r²SCAN+rVV10 gives the reaction Si3H8 → SiH(SiH3)2* + H* on amorphous HfO2 with 6.7 OH per 100 Å² of surface (1.19 nm² cell) (remark: one patch of a glass that a learned potential made) a Si–O separation at the saddle point for the bond that forms of 1.73 Å, a H–Hf separation at the saddle point for the bond that forms of 1.97 Å, a dTS(Si–H) of the bond cleaved in the reaction of 2.20 Å and a TS imaginary frequency (lower bound) of 100 cm-1.
r²SCAN+rVV10 predicts that bis(ethylcyclopentadienyl)ruthenium adsorbed on a full inhibitor layer of benzoic acid (bound by PhCOOH + OH* → C7H5O2* + H2O; 3.4 per nm²) on amorphous SiO2 with 4.1 OH per 100 Å² of surface (1.45 nm² cell) (remark: not checked against measurements; one patch of a glass that a learned potential made; the slab has a lower form) has a molecular adsorption energy (negative if bound) of -0.82 eV.
transition-state theory on r²SCAN+rVV10 predicts that the reaction Ru(EtCp)(NC4H4) → C11H12NRu* + H* (by C-H scission, on the surface's metal atoms; Ru(EtCp)(NC4H4) = (ethylcyclopentadienyl)(pyrrolyl)ruthenium) at a full inhibitor layer of bis(dimethylamino)dimethylsilane (bound by SiMe2(NMe2)2 → SiC4H12N* + C2H6N*; 1.1 per nm²) on clean TiN(100) (1.78 nm² cell, gas at 10 Pa) (remark: not checked against measurements; an unconfirmed saddle; with estimated vibrations) has a log10(k_−1/s⁻¹) for the reverse step at 250 °C of 7.6 and a log10 of the reactive uptake coefficient at 250 °C of -14.3.
transition-state theory on optB88-vdW//r²SCAN+rVV10 predicts that the reaction HfCp2Cl2 → C10H9Cl2Hf* + H* (by C-H scission; HfCp2Cl2 = dichlorobis(cyclopentadienyl)hafnium) at a full inhibitor layer of butanethiol (bound by BuSH → C4H9S* + ½ H2; 6.1 per nm²), less one molecule per cell, on pristine W(110) (1.48 nm² cell, gas at 10 Pa) (remark: not checked against measurements; assumes that the H is carried off; the inhibitors move aside, over an unknown barrier; the reference layer relaxed to a lower form; with estimated vibrations) has a log10 of the net rate per site in s⁻¹ at 150 °C, for this reaction in the absence of competing ones of -25.0, a log10 of the net rate per site in s⁻¹ at 250 °C, for this reaction in the absence of competing ones of -20.6 and a log10 of the net rate per site in s⁻¹ at 350 °C, for this reaction in the absence of competing ones of -17.6.
optB88-vdW//r²SCAN+rVV10 predicts that the reaction HfCp2Me2 → C12H15Hf* + H* (by C-H scission; HfCp2Me2 = bis(cyclopentadienyl)dimethylhafnium) at a full inhibitor layer of acetylacetone (enol) (bound by Hacac → C5H7O2* + ½ H2; 2.5 per nm²), less one molecule per cell, on pristine Ru(0001) (1.57 nm² cell) (remark: not checked against measurements) has an energy of the transition state with respect to the separated reactants of -0.11 eV, an Ea from the adsorbed state of 1.01 eV, a shift of the transition-state energy by the inhibitor, inhibited less uninhibited surface, each at its best site of 0.85 eV and a reaction energy before product desorption, relative to the separated reactants of -0.81 eV.